monoclinic Sc2Ge2TeF13 (P21/c) was studied in G0W0@HSE06, where its lowest direct HSE06+G0W0 bandgap equals 3.03 eV and its minimum direct gap minus fundamental gap (G0W0 on HSE06) equals 0.31 eV.
triclinic (NO2)2Zr4(NO3)(PO4)2(OH)F10 (P1) was studied in G0W0@HSE06, where its lowest direct HSE06+G0W0 bandgap equals 7.66 eV and its minimum direct gap minus fundamental gap (G0W0 on HSE06) equals 0.00 eV.
Within G0W0@HSE06, orthorhombic Cs2ZnOF2 (Cmcm) is found to have a lowest direct HSE06+G0W0 bandgap of 5.29 eV and a minimum direct gap minus fundamental gap (G0W0 on HSE06) of 0.00 eV.
orthorhombic Al5N6 (Imm2) was studied in G0W0@HSE06, where its lowest direct HSE06+G0W0 bandgap equals 2.86 eV and its minimum direct gap minus fundamental gap (G0W0 on HSE06) equals 0.12 eV.
Rb2Ba2OTe2 (I4/mmm) was studied in G0W0@HSE06, where its lowest direct HSE06+G0W0 bandgap equals 4.48 eV and its minimum direct gap minus fundamental gap (G0W0 on HSE06) equals 0.00 eV.
Within G0W0@HSE06, monoclinic CaLaMgTaO6 (Pc) (start: HSE06) is found to have a lowest direct HSE06+G0W0 bandgap of 6.99 eV and a minimum direct gap minus fundamental gap (G0W0 on HSE06) of 0.04 eV.